Formula, Space group, Case, expt., Theory, Result
Ti₂TaSn₂C₂, "P3̄m1, trigonal", -, -, DFT (r2SCAN), D_calc 8.34 g/cm³; crystal binding energy relative to isolated atoms 6.23 eV/atom; N(EF) 0.449 per eV per atom
Ce₃Co₁₁B₄, "P6/mmm, hexagonal", -, -, DFT (r2SCAN), D_calc 8.61 g/cm³; formation energy ΔEcp relative to the most competing phases 14 meV atom⁻¹; crystal binding energy relative to isolated atoms 5.20 eV/atom; N(EF) 0.75 per eV per atom
MgAl2O4, Imma, -, "MgAl2O4 (Fd-3m): cohesive energy = 6.101 eV per atom; MgAl2O4 (spinel, Fd-3m): density = 3.55 g/cm³ (specific gravity of mineral)", DFT (r2SCAN), D_calc 3.64 g/cm³; formation energy ΔEcp relative to the most competing phases 39 meV atom⁻¹; crystal binding energy relative to isolated atoms 6.11 eV/atom
Ca3V12O29(BO3), P1, -, -, hybrid DFT (HSE06), D_calc 3.18 g/cm³; formation energy ΔEcp relative to the most competing phases 34 meV atom⁻¹
Cd₃Sb₂O₆, "P1̄, triclinic", -, -, DFT (r2SCAN), D_calc 6.34 g/cm³; formation energy ΔEcp relative to the most competing phases 104 meV atom⁻¹; crystal binding energy relative to isolated atoms 3.52 eV/atom
Cs₃SbS₄, "Pnma, orthorhombic", -, -, DFT (r2SCAN), D_calc 3.61 g/cm³; crystal binding energy relative to isolated atoms 3.17 eV/atom
Ga₂Ti₂Sn₂O₉, "P2₁, monoclinic", -, -, DFT (r2SCAN), D_calc 5.18 g/cm³; crystal binding energy relative to isolated atoms 5.49 eV/atom
CoWTe4, Pmn21, -, -, DFT (r2SCAN), D_calc 8.04 g/cm³; formation energy ΔEcp relative to the most competing phases 124 meV atom⁻¹; crystal binding energy relative to isolated atoms 3.65 eV/atom; N(EF) 0.40 per eV per atom
KNb₃O₈, "Cmcm, orthorhombic", -, -, DFT (r2SCAN), D_calc 4.08 g/cm³; crystal binding energy relative to isolated atoms 6.42 eV/atom
Mg2PtGa3, P63/mmc, no spin, -, DFT (r2SCAN), D_calc 7.53 g/cm³; crystal binding energy relative to isolated atoms 3.41 eV/atom; N(EF) 0.208 per eV per atom
V₈GaC₄, "C2/m, monoclinic", -, -, r2SCAN+rVV10, D_calc 6.07 g/cm³; formation energy ΔEcp relative to the most competing phases 42 meV atom⁻¹; crystal binding energy relative to isolated atoms 6.19 eV/atom; N(EF) 0.69 per eV per atom
Tl₇Ru₈O₂₈, "R3̄m, rhombohedral", -, -, DFT (r2SCAN), D_calc 8.42 g/cm³; formation energy ΔEcp relative to the most competing phases 1 meV atom⁻¹; crystal binding energy relative to isolated atoms 4.38 eV/atom; N(EF) 0.32 per eV per atom
KRu₄Ga₂Al₃, "P4/nmm, tetragonal", -, -, r2SCAN+rVV10, D_calc 5.80 g/cm³; crystal binding energy relative to isolated atoms 4.94 eV/atom; N(EF) 0.665 per eV per atom
Rh₃Hg₂P, "P4₁32, cubic", -, -, DFT (PBEsol), D_calc 13.24 g/cm³; formation energy ΔEcp relative to the most competing phases 142 meV atom⁻¹; N(EF) 0.28 per eV per atom
ZrSi2, Cmcm, -, "density = 4860 kg/m³, or 4.86 g/cm³ (orthorhombic)", DFT (r2SCAN), D_calc 4.87 g/cm³; crystal binding energy relative to isolated atoms 5.67 eV/atom; N(EF) 0.213 per eV per atom
La₂Th, "P3̄m1, trigonal", -, -, r2SCAN+rVV10, D_calc 8.25 g/cm³; formation energy ΔEcp relative to the most competing phases 19 meV atom⁻¹; crystal binding energy relative to isolated atoms 4.92 eV/atom; N(EF) 1.54 per eV per atom
Co₅Al₃, "I4/mmm, tetragonal", -, -, DFT (r2SCAN), D_calc 6.82 g/cm³; formation energy ΔEcp relative to the most competing phases 28 meV atom⁻¹; crystal binding energy relative to isolated atoms 4.68 eV/atom; N(EF) 0.20 per eV per atom
Ag₂SnCl₄, "I4/mmm, tetragonal", -, -, r2SCAN+rVV10, D_calc 4.63 g/cm³; crystal binding energy relative to isolated atoms 3.00 eV/atom
Na11Zr24N36, Pmmm, -, -, DFT (r2SCAN), D_calc 5.54 g/cm³; formation energy ΔEcp relative to the most competing phases 58 meV atom⁻¹; crystal binding energy relative to isolated atoms 6.07 eV/atom; N(EF) 0.16 per eV per atom
MnPd₁₂Au₈In₃, "P3m1, trigonal", -, -, DFT (r2SCAN), D_calc 13.76 g/cm³; formation energy ΔEcp relative to the most competing phases 51 meV atom⁻¹; crystal binding energy relative to isolated atoms 3.93 eV/atom; N(EF) 0.52 per eV per atom
BaSr2PtBO2N, P4/nmm, -, -, r2SCAN+rVV10, D_calc 6.90 g/cm³; crystal binding energy relative to isolated atoms 5.58 eV/atom; N(EF) 0.05 per eV per atom
ScRh₃Sn₂, "P6mm, hexagonal", -, -, DFT (r2SCAN), D_calc 8.55 g/cm³; crystal binding energy relative to isolated atoms 5.11 eV/atom; N(EF) 0.275 per eV per atom
Ba4PoO6, R-3c, -, -, DFT (r2SCAN), D_calc 6.69 g/cm³; crystal binding energy relative to isolated atoms 4.88 eV/atom
ilmenite-type MnGeO₃, -, -, "MnGeO3 (orthopyroxene, Pbca): density = 4.777 g/cm³ (calculated from lattice constants, X-ray diffraction)", r2SCAN+U, D_calc 5.57 g/cm³; formation energy ΔEcp relative to the most competing phases -11 meV atom⁻¹